Simulation summary

DD-PBE0 on HSE06 geometries predicts that Be on Ga's site next to Ca on Ga's site in wurtzite GaN (space group P63mc) (charge -1, spin 1/2, about C1 symmetry, nucleus: Ca with 4 N at 2.20 to 2.25 Å, part of the defect, 2.25 Å from the atom with the most spin) has a ⁴³Ca quadrupolar coupling constant C<sub>Q</sub> of -2.40 MHz and a N↑ − N↓ in the atom's Voronoi cell of 0.046 electrons.
PBEsol on HSE06 geometries predicts that Ca on Al's site next to Zr on Al's site in wurtzite AlN (space group P63mc) (charge -1, spin 1/2, about Cs symmetry, nucleus: Ca with 4 N at 2.19 to 2.26 Å, part of the defect, 3.23 Å from the atom with the most spin) has a ⁴³Ca quadrupolar coupling constant C<sub>Q</sub> of -1.19 MHz and a N↑ − N↓ in the atom's Voronoi cell of 0.037 electrons.
PBEsol on HSE06 geometries predicts that a calcium-on-aluminum substitution neighboring a fluorine-on-oxygen substitution in α-Al<sub>2</sub>O<sub>3</sub> (charge +1, spin 1/2, about C1 symmetry, nucleus: Ca with 5 O at 2.07 to 2.30 Å and 1 F at 2.10 Å, part of the defect, 4.06 Å from the atom with the most spin) (remark: the sign means little, as η is near 1) has a ⁴³Ca quadrupolar coupling constant C<sub>Q</sub> of 3.47 MHz.